DFT results

With optB88-vdW, we obtain for Ti substituting for Mo in Mo3Ir (space group Pm-3n) (1 in 24) a DOS near EF (about ±0.4 eV) of 1.082 states/eV per atom.

With HISS, we obtain for the Au_Rh defect in C15 LaRh2 (on 1 of 16 sublattice sites) (remark: doubtful: the average over energy may be far from the value at the Fermi level itself, and can even change the other way) a DOS near EF (about ±0.4 eV) of 0.413 states/eV per atom.

Calculations on orthorhombic TaRhGe (space group Pnma) with DFT (r2SCAN) yield a DOS near EF (about ±0.4 eV) of 0.338 states/eV per atom.

With hybrid DFT (HSE06), we obtain for tetragonal Co8FeRu5Ni2 (space group I-42m) a DOS near EF (about ±0.4 eV) of 0.436 states/eV per atom, a spin polarization around the Fermi energy of -29.25 % and a maximum spin magnetic moment on a single atom of 3.299 Bohr magnetons.

Calculations on monoclinic In8Te3Se2S3 (space group Cm) with hybrid DFT (HSE06) yield a DOS near EF (about ±0.4 eV) of 0.322 states/eV per atom.

With rev-vdW-DF2, we obtain for C54-TiSi2 a DOS near EF (about ±0.4 eV) of 0.373 states/eV per atom.

Calculations on the In_Mg defect in tetragonal MgLa2Ir3Ge4 (space group P-4m2) (on 1 of 4 sublattice sites) with AM05 yield a DOS near EF (about ±0.4 eV) of 0.594 states/eV per atom.

Calculations on monoclinic Ba8CuGa2 (space group C2/m) with DFT (PBEsol) yield a DOS near EF (about ±0.4 eV) of 1.007 states/eV per atom.

With TM, we obtain for the Sb_Pt defect in tetragonal K2BaPtO4 (space group I-4m2) (on 1 of 4 sublattice sites) a DOS near EF (about ±0.4 eV) of 0.712 states/eV per atom.

Calculations on monoclinic Cs2U2HfTiTe10 (space group P2/m) with DFT (r2SCAN) yield a DOS near EF (about ±0.4 eV) of 0.526 states/eV per atom, a spin polarization around the Fermi energy of 47.76 %, a maximum spin magnetic moment on a single atom of 2.283 Bohr magnetons and a mixing energy relative to CsUTiTe5 and CsUHfTe5 in the Pmma structure of 0.545 meV atom⁻¹.

With optB88-vdW, we obtain for the In_Si defect in tetragonal PtNiSi (space group P4/nmm) (on 1 of 8 sublattice sites) a DOS near EF (about ±0.4 eV) of 0.198 states/eV per atom.

Calculations on Pt2Cu3 (space group P42/m) with v2-sregTM yield a DOS near EF (about ±0.4 eV) of 0.626 states/eV per atom.

With DFT (r2SCAN), we obtain for the neutral Va_Sb defect in orthorhombic Ga4NP2Sb (space group Pmm2) (supercell size: 32 atoms) a DOS near EF (about ±0.4 eV) of 0.141 states/eV per atom.

With DFT (PBEsol), we obtain for the Y_Sc defect (site 2 of 2) in monoclinic Sc6As5Te (space group C2/m) (on 1 of 18 sublattice sites) a DOS near EF (about ±0.4 eV) of 0.236 states/eV per atom.

With hybrid DFT (HSE06), we obtain for the B_C defect (next to 4 Nb) in trigonal ZrNb2Si2C5 (space group P3m1) (on 1 of 20 sublattice sites) a DOS near EF (about ±0.4 eV) of 0.186 states/eV per atom.

With DFT (r2SCAN), we obtain for the Sr_W defect in D019 WCo3 (on 1 of 6 sublattice sites) a DOS near EF (about ±0.4 eV) of 0.762 states/eV per atom, a spin polarization around the Fermi energy of -37.30 %, a cell spin magnetic moment of 9.369 Bohr magnetons and a maximum spin magnetic moment on a single atom of 0.773 Bohr magnetons.

With hybrid DFT (HSE06), we obtain for N substituting for C (site 5 of 6) in Ta3MoSi2C6 (space group P3m1) (1 in 24) (remark: doubtful: the cell isn't fully relaxed) a DOS near EF (about ±0.4 eV) of 0.307 states/eV per atom.

With HSE12s, we obtain for As substituting for Se (site 1 of 5) in TaW3Se5Te3 (space group P3m1) (1 in 15) a DOS near EF (about ±0.4 eV) of 0.288 states/eV per atom.

With rev-vdW-DF2, we obtain for the Zr_Ta defect (next to 4 Mo and 10 Ta) in rhombohedral Ta5Mo2 (space group R-3m) (with 20% zirconium) a DOS near EF (about ±0.4 eV) of 1.036 states/eV per atom.

Calculations on cubic Ti4Nb4Mo4CoCu3 (space group P-43m) with DFT (r2SCAN) yield a DOS near EF (about ±0.4 eV) of 0.780 states/eV per atom, a spin polarization around the Fermi energy of 5.57 % and a maximum spin magnetic moment on a single atom of 1.404 Bohr magnetons.

Calculations on Hf4N (space group Cmmm) with WC yield a DOS near EF (about ±0.4 eV) of 0.557 states/eV per atom.

With vdW-DF3-opt2, we obtain for the P_Te defect (8-fold site) in orthorhombic Y7Co2Te2 (space group Imm2) (on 1 of 6 sublattice sites) a DOS near EF (about ±0.4 eV) of 0.943 states/eV per atom.

With DFT (PBEsol), we obtain for the Ga_Ge defect in trigonal TaGe2 (space group P3_212) (on 1 of 18 sublattice sites) a DOS near EF (about ±0.4 eV) of 0.319 states/eV per atom.

Calculations on the Zr_In defect in rock-salt InP (space group Fm-3m) (on 1 of 16 sublattice sites) with DFT (PBEsol) yield a DOS near EF (about ±0.4 eV) of 0.448 states/eV per atom.

Calculations on Fe substituting for Pd in Pt5Pd (space group P4/mmm) (1 in 4) with DFT (r2SCAN) (remark: doubtful) yield a DOS near EF (about ±0.4 eV) of 1.331 states/eV per atom and a cell spin magnetic moment of 7.634 Bohr magnetons.

Calculations on the Ge_Bi defect in triclinic La6Bi2AsTe3 (space group P-1) (on 1 of 6 sublattice sites) with hybrid DFT (HSE06) yield a DOS near EF (about ±0.4 eV) of 0.332 states/eV per atom.

With DFT-LDA, we obtain for monoclinic La4Br5Cl (space group C2/m) a DOS near EF (about ±0.4 eV) of 0.467 states/eV per atom.

With r2SCAN+D3(BJ)-ATM, we obtain for a neutral O interstitial in VPt14Zn (space group P4/mmm) (32-atom cell) a DOS near EF (about ±0.4 eV) of 0.948 states/eV per atom.

With HSE12, we obtain for a neutral Ge-on-Nb antisite (site 1 of 2) in Nb4GeSe8 (space group P-1) (26-atom cell) a DOS near EF (about ±0.4 eV) of 0.245 states/eV per atom.

Calculations on the neutral Va_Mo defect in a sheet of NbMoSe4 (supercell size: 36 atoms) with hybrid DFT (HSE06) yield a DOS near EF (about ±0.4 eV) of 0.314 states/eV per atom.

With DFT-LDA, we obtain for the Br_S defect in trigonal Pt2SSeTe2 (space group P-3m1) (on 1 of 6 sublattice sites) a DOS near EF (about ±0.4 eV) of 0.421 states/eV per atom.

With DFT (PBEsol), we obtain for the Mo_Nb defect (next to 4 Ge, 4 Nb, 4 Ni and 1 Si) in tetragonal Nb2Ni2GeSi (space group P4mm) (on 1 of 8 sublattice sites) a DOS near EF (about ±0.4 eV) of 0.680 states/eV per atom.